When N2H4* dissociation to 2 NH2* on the Mo(110) surface covered with 2.9 (CH3)3CN per nm² (1.75 nm² cell) is calculated with rev-vdW-DF2 (remark: this method missed its lab check on clean surfaces' barriers; any barrier to entering the layer is left out), the energy of the transition state relative to the gas-phase reactant is -0.81 eV. When H2(ad) → 2 H(ad) on Ir(211) (EtCp precoverage: 2.2 nm⁻²) (1.82 nm² cell) is calculated with RPBE//rev-vdW-DF2 (remark: any barrier to entering the layer is left out; the saddle is mainly another motion than the bond's breaking), the energy of the transition state relative to the gas-phase reactant is 0.26 eV. When the reaction Rh(hfac)(CO)2* → Rh(CO)2* + hfac* on Rh(211) precovered with 5.6 O per nm² (1.78 nm² cell, hfac: hexafluoroacetylacetonate) is calculated with RPBE//rev-vdW-DF2 (remark: DFT didn't follow the whole path), the energy of the transition state relative to the gas-phase reactant is 1.40 eV.